Calculated properties

We ran DFT (r2SCAN) on Pd3Se2S4 [C2/c] and found that its O2 uptake by weight in the first reaction step is 10.6 %.
We ran r2SCAN+rVV10 on thallium thiogallate (TlGaS2) [I4/mcm] and found that its O2 uptake by weight in the first reaction step is 16.6 %.
When K3AsTe4 [Pnma] is calculated with r2SCAN+rVV10, the O2 uptake by weight in the first reaction step is 1.5 %.
When bismuth diselenide (BiSe2) [C2/m] is calculated with r2SCAN+rVV10, the O2 uptake by weight in the first reaction step is 4.4 %.
We ran DFT (r2SCAN) on cesium copper selenide (CsCuSe4) [P-1] and found that its O2 uptake by weight in the first reaction step is 6.2 %.
When potassium lanthanum copper telluride (KLa2CuTe6) [C2/c] is calculated with r2SCAN+rVV10, the O2 uptake by weight in the first reaction step is 0.7 %.
When germanium disulphide (GeS2) [P4_2/nmc] is calculated with r2SCAN+rVV10, the O2 uptake by weight in the first reaction step is 23.4 %.
We ran DFT (r2SCAN) on Na2GeP2 [Ibam] and found that its O2 uptake by weight in the first reaction step is 5.9 %.
We ran DFT (r2SCAN) on potassium copper indium selenide (KCuIn2Se4) [Cc] and found that its O2 uptake by weight in the first reaction step is 1.0 %.